First-principles data

r²SCAN+rVV10//rev-vdW-DF2 run on scission of surface-bound Ru(CH₃)F₄ into surface-bound RuF₄ and CH₃ on Ru(0001) (remark: the same calculation in rev-vdW-DF2 missed its lab check; further bonds break past the saddle) finished: E_a from the adsorbed reactant = 0.21 eV
rev-vdW-DF2 run on conversion of the ring species cyclo[C(CH₃)CH₂CH₂CH₂CHCH]* to cyclo[C(CH₃)CH₂CH₂CHCHCH]* with release of H* onto Mo(110) (remark: this method missed its lab check) finished: E_a from the adsorbed reactant = 0.22 eV
r²SCAN+rVV10//rev-vdW-DF2 run on the reaction cyclo[CH2CH2CH2CH2CH2CH2CH2CH2]* → cyclo[CH2CH2CH2CH2CH2CH2CH2CH]* + H* on Rh(111) (remark: the same calculation in rev-vdW-DF2 missed its lab check; the slab's lower magnetic state isn't used) finished: E_a from the adsorbed reactant = 0.68 eV, transition-state energy referenced to the vapor-phase reactant = -0.45 eV
RPBE//rev-vdW-DF2 run on H₂* dissociation to 2 H* on Ir(111) pre-covered with 23.3 B atoms/nm², 1.03 nm² cell (remark: the search may have missed a lower arrangement of the layer) finished: E_a from the adsorbed reactant = 0.32 eV, reverse barrier height, E_b,rev, from products at infinite separation on the surface = 1.67 eV, transition-state energy referenced to the vapor-phase reactant = 0.35 eV
rev-vdW-DF2 run on elementary step cyclo[CH(SiH₂)CHCHCHCH]* → cyclo[CH(SiH)CHCHCHCH]* + H* over Si-terminated MoSi₂(112) (tetragonal phase) (remark: this method missed its lab check; the surface itself rearranges; the saddle has no imaginary mode on a rigid slab) finished: E_a from the adsorbed reactant = 0.53 eV